Calculated properties

interstitial O at the interfaces of SiO₂ with both polar surfaces of 4H-SiC, 0.6 Å into the amorphous SiO2 from interface 2, the C face, (000-1), of 4H-SiC against SiO2, bonded to 1 C + 2 Si at charge +2, bonded to 2 Si at charge -2; HISS (remark: one site in one model; the same calculation in HSE06 missed its lab check); transition level above valence band of 4H-SiC (0/-2): 3.31 eV